Computed values

rev-vdW-DF2//r2SCAN+rVV10 gives the reaction HF(g) → HF(surface, split or whole) on originally adsorbate-free Si(100) with buckled dimer rows in p(2×2) order, with 5.1 HF nm⁻² added by adsorption (1.18 nm^2 surface supercell) (remark: r2SCAN+rVV10 missed its lab check on metals; a rebuilt layer, which a real surface needn't reach) a mean differential reaction energy over the range from zero to this coverage of -2.43 eV and a coverage-averaged reaction energy, 3.4 nm⁻² → this coverage of -1.56 eV.